{"formula": "Nb_2/ML-MoS2 (ML = monolayer)", "case": "minimum-energy surface-parallel geometry", "xc": "r2SCAN+rVV10", "r_min(Nb-Nb) within the cluster [Å]": 2.43, "closest contact with a surface S atom [Å]": 2.28, "net atomic charge summed over the cluster, Bader method [e]": 1.82, "μ_spin(cluster), Hirshfeld [μ_B]": 0.0, "E_adh, frozen free-cluster reference (positive = bound) [eV]": 4.33}
{"formula": "baddeleyite-type hafnium(IV) oxide", "case": "substitutional Pd impurity at the Hf site, total magnetic moment 1 μB for q = -1 and 0 μB for q = -2, metastable configuration at q = -2", "xc": "r²SCAN", "remark": "a lower electronic state was found; such values missed their lab check", "PL FWHM (0 K, electron capture, initial charge -1) [eV]": 0.49}
{"formula": "reaction cyclo[CH2CH2CHCHCH]* → CpH* + H* on Al-terminated θ-CuAl2(001)", "xc": "harmonic transition-state theory on r2SCAN+rVV10//rev-vdW-DF2", "remark": "the same calculation in rev-vdW-DF2 missed its lab check on barriers", "log10 kf(200 °C) in s⁻¹": 2.5, "log10 kf(300 °C) in s⁻¹": 4.3, "log10 kf(400 °C) in s⁻¹": 5.6, "log10 kb (s⁻¹ per site, unit coverages) at 300 °C": 6.3}
{"formula": "elemental ruthenium (Ru)", "sg": "P63/mmc, hexagonal", "case": "Pt at a substitutional site", "xc": "r2SCAN + defect scattering theory", "orientationally averaged specific residual resistivity (dilute limit) [μΩ cm per at.%]": 1.24, "residual resistivity increase per at.% of defects along [100], dilute limit [μΩ cm per at.%]": 1.35, "Δρ0,c per at.% in the dilute limit [μΩ cm per at.%]": 1.00}